First-principles data

Q: What does r²SCAN+rVV10 give for a bilayer of GaSe-type Ga2SeTe (Te-Ga-Ga-Se from the bottom) on GaSe-type Ga2SeTe (Se-Ga-Ga-Te from the bottom) with its upper layer shifted 7/12 of the cell's long diagonal from AbbA AccA stacking (sites lettered from the bottom, anions in capitals, AbbA BaaB is at 1/3) (remark: not checked against measurements)?
A: The energy relative to AbbA BaaB stacking is 16.88 meV per unit cell and the interlayer spacing between the facing atomic planes is 3.689 Å.

Task: estimate the r²SCAN+rVV10 result for a bilayer of GaSe-type In2SSe (S-In-In-Se from the bottom) with its upper layer shifted 1/6 of the cell's long diagonal from AbbA AccA stacking (sites lettered from the bottom, anions in capitals, AbbA BaaB is at 1/3) (remark: not checked against measurements).
Answer: energy relative to AbbA BaaB stacking 53.42 meV per unit cell, interlayer spacing between the facing atomic planes 3.498 Å and electrostatic potential step (vacuum above minus below) 351.6 mV